First-principles data

According to transition-state theory on RPBE//r2SCAN+rVV10, the reaction Si-H* + MoO2Cl2 → Si-MoO2Cl* + HCl (ligand exchange on a hydrogen-ended surface) on Si(110), with one H on each top Si atom (1.25 nm² cell) (remark: not checked against measurements) has a log10 of the rate of crossing the barrier in s⁻¹ (from the gas at 1 Torr, per free site, 100 °C) of -33.1, a log10 of the rate of crossing the barrier in s⁻¹ (from the gas at 1 Torr, per free site, 200 °C) of -25.9, a log10 of the rate of crossing the barrier in s⁻¹ (from the gas at 1 Torr, per free site, 300 °C) of -21.2 and a log10 of the rate of crossing the barrier in s⁻¹ (from the gas at 1 Torr, per free site, 400 °C) of -17.8.